Computed values

r²SCAN predicts that Pt2ScCa2 (space group No. 15) has an average Bader volume per Ca atom of 15.3 Å³, an average Bader volume per Sc atom of 14.5 Å³ and an average Bader volume per Pt atom of 37.8 Å³.
r²SCAN predicts that IrMnGe2 (space group No. 12) has an average Bader volume per Mn atom of 10.9 Å³, an average Bader volume per Ir atom of 19.4 Å³ and an average Bader volume per Ge atom of 16.0 Å³.
r2SCAN+rVV10 gives Tl3NaSb2Te6 (space group No. 12) an average Bader volume per Na atom of 9.8 Å³, an average Bader volume per Tl atom of 28.4 Å³, an average Bader volume per Sb atom of 25.6 Å³ and an average Bader volume per Te atom of 39.3 Å³.
r2SCAN+rVV10 predicts that KFr3Cl4 (space group No. 65) has an average Bader volume per Fr atom of 44.3 Å³, an average Bader volume per K atom of 23.8 Å³ and an average Bader volume per Cl atom of 39.9 Å³.
r2SCAN+U gives Fe3PuB4O12 (space group No. 5) an average Bader volume per Fe atom of 7.6 Å³, an average Bader volume per Pu atom of 17.8 Å³, an average Bader volume per B atom of 1.5 Å³ and an average Bader volume per O atom of 13.1 Å³.
r²SCAN gives AgCd2TeO6 (space group P1) an average Bader volume per Ag atom of 15.5 Å³, an average Bader volume per Cd atom of 14.9 Å³, an average Bader volume per Te atom of 8.7 Å³ and an average Bader volume per O atom of 12.8 Å³.
r2SCAN+rVV10 predicts that Ga2RaTe4 (space group No. 97) has an average Bader volume per Ra atom of 33.3 Å³, an average Bader volume per Ga atom of 17.1 Å³ and an average Bader volume per Te atom of 45.3 Å³.
r²SCAN gives V2Te3 (space group No. 11) an average Bader volume per V atom of 12.2 Å³ and an average Bader volume per Te atom of 33.7 Å³.
r²SCAN predicts that PdLa2 (space group No. 62) has an average Bader volume per La atom of 26.9 Å³ and an average Bader volume per Pd atom of 33.9 Å³.
r²SCAN predicts that Cu2NdSi2 (space group No. 139) has an average Bader volume per Nd atom of 18.6 Å³, an average Bader volume per Cu atom of 14.1 Å³ and an average Bader volume per Si atom of 17.5 Å³.
r2SCAN+rVV10 predicts that Pt5NiTe12 (space group No. 12) has an average Bader volume per Ni atom of 12.6 Å³, an average Bader volume per Pt atom of 20.6 Å³ and an average Bader volume per Te atom of 29.1 Å³.
r2SCAN+rVV10 predicts that C5H7N3O2S (space group No. 14) has an average Bader volume per C atom of 7.4 Å³, an average Bader volume per H atom of 4.7 Å³, an average Bader volume per O atom of 17.6 Å³, an average Bader volume per N atom of 13.1 Å³ and an average Bader volume per S atom of 28.8 Å³.
r²SCAN gives SnAuSr2 (space group No. 11) an average Bader volume per Sr atom of 22.2 Å³, an average Bader volume per Au atom of 40.1 Å³ and an average Bader volume per Sn atom of 45.2 Å³.
r²SCAN predicts that CoNa5O2Te (space group No. 123) has an average Bader volume per Na atom of 10.1 Å³, an average Bader volume per Co atom of 36.4 Å³, an average Bader volume per O atom of 18.9 Å³ and an average Bader volume per Te atom of 59.1 Å³.
r²SCAN predicts that PtSi (space group I4/mcm) has an average Bader volume per Pt atom of 27.5 Å³ and an average Bader volume per Si atom of 10.3 Å³.
r²SCAN gives RuHf2Si2 (space group No. 12) an average Bader volume per Hf atom of 14.5 Å³, an average Bader volume per Ru atom of 19.1 Å³ and an average Bader volume per Si atom of 17.0 Å³.